Calculated properties

formula	case	theory	calculated smallest direct gap [eV]
thortveitite-type Y2Si2O7	+2% [001] uniaxial strain	r2SCAN meta-GGA	5.511